{"formula": "PbSi3C2Ge2", "sg": "P3m1, no. 156", "xc": "rev-vdW-DF2", "mass density [g/cc]": 5.769, "average nearest-neighbor distance [angstrom]": 2.165, "unit-cell parameter a [angstrom]": 3.190, "c-axis lattice parameter [angstrom]": 15.05, "mean first-shell distance ⟨R⟩ for the Pb site [angstrom]": 2.468}
{"formula": "TiNiSi2", "sg": "P4/mmm, no. 123", "case": "under biaxial strain of -1.5% in the (001) plane", "xc": "PET-OMat-S (machine-learned potential)", "average volume per atom [A^3/atom]": 12.6}